Simulation summary

Task: estimate the r2SCAN+rVV10 result for HfSbPS6 (space group P-1).
Answer: E_f -0.79 eV/atom

Task: estimate the r2SCAN+U result for BiFe2SbO6 (space group R3).
Answer: E_f -1.52 eV/atom

Task: estimate the r2SCAN+rVV10 result for Sb3S4 (space group C2/m).
Answer: E_f -0.29 eV/atom

Task: estimate the r2SCAN+rVV10 result for BiSc2O5 (space group Immm).
Answer: E_f -2.66 eV/atom

Q: What does r2SCAN+rVV10 give for Ag4NiTe4 (space group P21/c)?
A: The E_f is -0.07 eV/atom.

Q: What does r²SCAN give for TiGeO4 (space group P2/c)?
A: The E_f is -2.54 eV/atom.

Q: What does r²SCAN give for Ag2MgSnS4 (space group P-42m)?
A: The E_f is -0.65 eV/atom.

Task: estimate the r2SCAN+rVV10 result for Cu2PSe4F (space group C2).
Answer: E_f -0.41 eV/atom

Q: What does r²SCAN give for Pd6Se (space group Pnma)?
A: The E_f is -0.04 eV/atom.

Task: estimate the r²SCAN result for ordered Ta0.25Nb0.75N (space group P-6m2).
Answer: E_f -1.34 eV/atom

Q: What does r2SCAN+U+rVV10 give for Bi2CuCoO6 (space group Cm)?
A: The E_f is -1.09 eV/atom.

Q: What does r²SCAN give for Hf3ReOs3Ir9 (space group Fm-3m)?
A: The E_f is -0.55 eV/atom.

Q: What does GGA-PBEsol give for Nd3Tb3CrSbTe (space group P-6)?
A: The E_f is -0.53 eV/atom.

Task: estimate the r²SCAN result for Ti4SiN2 (space group Cmcm).
Answer: E_f -1.43 eV/atom

Q: What does r²SCAN give for Ti3Ta3Mn6Ge5Si (space group Amm2)?
A: The E_f is -0.49 eV/atom.

Q: What does r2SCAN+rVV10 give for BiCu4O4 (space group P4/mmm)?
A: The E_f is -0.75 eV/atom.

Q: What does r²SCAN give for YGaMoO6 (space group P21)?
A: The E_f is -2.61 eV/atom.

Q: What does r2SCAN+rVV10 give for CoAl2Se4 (space group I-42m)?
A: The E_f is -0.80 eV/atom.

Task: estimate the r²SCAN result for ScGeNbO6 (space group P21/c).
Answer: E_f -2.79 eV/atom

Task: estimate the r2SCAN+U+rVV10 result for MnInO(AsO4) (space group Pnma).
Answer: E_f -1.78 eV/atom

Task: estimate the r2SCAN+rVV10 result for Al2CS (space group P-3m1).
Answer: E_f -0.73 eV/atom

Q: What does r2SCAN+U+rVV10 give for KNa2ScAl2V8Si14O46 (space group P1)?
A: The E_f is -2.89 eV/atom.

Task: estimate the GGA-PBEsol result for V8ReGe (space group P2/m).
Answer: E_f -0.20 eV/atom

Q: What does r2SCAN+rVV10 give for MgTaSbO6 (space group P-421m)?
A: The E_f is -2.59 eV/atom.

Task: estimate the r2SCAN+U result for KSrTiRuO6 (space group F-43m).
Answer: E_f -2.48 eV/atom

Task: estimate the r²SCAN result for Hf3GeC2 (space group P63/mmc).
Answer: E_f -0.98 eV/atom

Task: estimate the r²SCAN result for RhSCl (space group F-43m).
Answer: E_f -0.75 eV/atom

Task: estimate the r²SCAN result for Ca6Pt3Ge5P10 (space group P-1).
Answer: E_f -0.84 eV/atom

Task: estimate the r2SCAN+rVV10 result for GaHfF7 (space group P21).
Answer: E_f -3.58 eV/atom

Task: estimate the HSE result for Na2Mg6(CO3)7 (space group P-3).
Answer: E_f -2.05 eV/atom

Task: estimate the r2SCAN+U result for HfVO3 (space group R3c).
Answer: E_f -3.16 eV/atom

Q: What does r²SCAN give for SrMoSiO6 (space group P1)?
A: The E_f is -2.81 eV/atom.